Calculated properties

crystal; space group; system; method; net spin moment [Bohr magnetons per atom]
CrSCl (chromium sulfide chloride); P3m1; pressure: 6 GPa; rev-vdW-DF2; 1.0
Al2Ag3Cu3Ni2; Pm; -; PBEsol+SOC; 0.0